reaction Rh(CH2CHCH2)3* + O* → Rh(CH2CHCH2)2* + CH2CH(CH2)O* on the Rh(211) surface / harmonic transition-state theory on r2SCAN+rVV10//rev-vdW-DF2 (remark: the same calculation in rev-vdW-DF2 missed its lab check on barriers; a much lower path may exist; only an estimate, as no saddle converged; the slab's lower magnetic state isn't used) / base-10 logarithm of the per-site forward rate constant in s⁻¹ at 200 °C and unit coverages: -0.2 / base-10 logarithm of the per-site forward rate constant in s⁻¹ at 300 °C and unit coverages: 2.2 / base-10 logarithm of the per-site forward rate constant in s⁻¹ at 400 °C and unit coverages: 3.8 / log₁₀(k_−1/s⁻¹), reverse step, per site with θ = 1 for each reacting adsorbate, T = 300 °C: 3.9
B2 ScPt (Pm-3m) / RPBE + Boltzmann transport with electron-phonon scattering (remark: the same calculation in r2SCAN missed its lab check on Hall coefficients for a constant mean free path; the lattice has imaginary phonons at 295 K in one or more functionals; may not be converged; the phonons aren't converged) / ordinary RH at 295 K (low-field limit, negative if electron-like): 0.026 ×10⁻¹⁰ m³/C
amorphous indium zinc oxide with an atomic In:Zn ratio of 1:3, O atom (bonded to 2 In and 2 Zn at 1.95 to 2.15 Å), defect-free, melt-quenched sample 3 / HSE06 on r2SCAN geometries (remark: such values missed their lab check; a learned potential made the glass; the sign means little, as η is near 1) / electric quadrupole coupling constant C_Q of the O-17 nucleus: 2.92 MHz
regular-density glassy SiO2 (structure created by bond switching), one Ne atom, lowest-energy site in one cell, centered 3.04 Å from the nearest atom of the pristine glass, shortest contact Ne–O 3.05 Å / r2SCAN on r2SCAN+rVV10 geometries (remark: not checked against measurements; the glass is a bond-switching model) / solution energy (relative to the free gas, negative if bound): -0.07 eV